TiNbS4 [P2/m, #10] was studied in r2SCAN+rVV10, where its λ_dip (reflectance) equals 420 nm and its reflectivity at the bottom of the spectral dip equals 18 %.
Y3Ag3HfTe8 [R-3m, #166] was studied in r2SCAN+rVV10 shifted to the HSE06 gap, where its static index of refraction (electronic only) equals 3.12, its high-frequency dielectric constant ε∞ equals 9.72, its 589 nm refractive index equals 4.22, its static electronic birefringence equals 0.139, its Δn at 589 nm equals 0.409 and its E_onset (direct absorption, α = 1/μm) equals 1.57 eV.
Fr3H2Br [P-3m1] was studied in r2SCAN+rVV10, where its EFG tensor eigenvalue Vzz for H equals -0.013 ×10²¹ V/m², its EFG asymmetry parameter η at the H site equals 0.00, its magnitude of CQ(H) equals 0.0009 MHz, its highest pure quadrupole resonance frequency of hydrogen equals 0.0007 MHz, its EFG tensor eigenvalue Vzz for Br equals 2.11 ×10²¹ V/m² and its EFG asymmetry parameter η at the Br site equals 0.00.
Within r2SCAN meta-GGA, ScHf3Pt4 [Pm, #6] is found to have a λ_dip (reflectance) of 670 nm and a reflectivity at the bottom of the spectral dip of 45 %.
Sr5Ag2O8 [I4/mmm, #139] was studied in r2SCAN meta-GGA, where its pressure derivative of the band gap equals 9.5 meV/GPa, its calculated ∂Eg/∂(ln V) equals -0.94 eV, its calculated dE_g^dir/d ln V equals -0.73 eV and its B equals 98.6 GPa.
FePdPtAg [P4mm, #99] was studied in r2SCAN meta-GGA, where its real dielectric function ε1(633 nm) equals -5.1 and its ε″(633 nm) equals 22.
Within r2SCAN shifted to the HSE06 gap, LuCuS2 [Pnma, #62] is found to have an E_onset (direct absorption, α = 1/μm) of 3.05 eV, a calculated excess of the optical onset over the energy gap of 0.34 eV, an E_onset (direct absorption, α = 10/μm) of 3.44 eV, a coefficient of direct absorption for 589 nm light of 0.00 per μm and an ideal solar cell efficiency η (thickness L = 0.5 μm, direct absorption) of 3.7 %.
Within r2SCAN shifted to the HSE06 gap, MoFeSn [F-43m, #216] is found to have a coefficient of direct absorption for 589 nm light of 89 per μm and an ideal solar cell efficiency η (thickness L = 0.5 μm, direct absorption) of 10.7 %.